Simulation summary

hexagonal TaMoS2Te2 (P-6m2), vanadium substitutional on Ta, 1 out of 4 by SevenNet-l3i5 (machine-learned potential) (remark: doubtful: it includes the strain energy of another functional's geometry) => substitution energy E_sub -0.3 eV
2H-SiC (P63mc), P substituting for Si, under -0.75% of biaxial strain in the (0001) plane, 1 in 18 by rSCAN (remark: doubtful: it includes the strain energy of another functional's geometry) => substitution energy E_sub 2.7 eV
tetragonal ordered Ge2.5Si0.5N4 (I-4), Bi substitutional on Ge (site 2 of 2), 1 out of 10 by LDA (remark: doubtful: it includes the strain energy of another functional's geometry) => substitution energy E_sub 4.6 eV
Sn3SiGe4 (P-43m), B substituting for Sn, 1 in 12 by PBE+D3(BJ) (remark: doubtful: it includes the strain energy of another functional's geometry) => substitution energy E_sub 1.0 eV